PBEsol ΔSCF on r²SCAN+rVV10 geometries predicts that a surface Mg atom (bonded to 5 O, and to W of the adsorbate; level with the adsorbate-free surface's top heavy atom) beside intact adsorbed W(CO)6 on clean MgO(100) surface (adsorbate coverage of 0.71 per nm²) (remark: its lab check passed, but had no case like this) has a Mg 2p3/2 relative binding energy (substrate line set to zero) of 0.60 eV.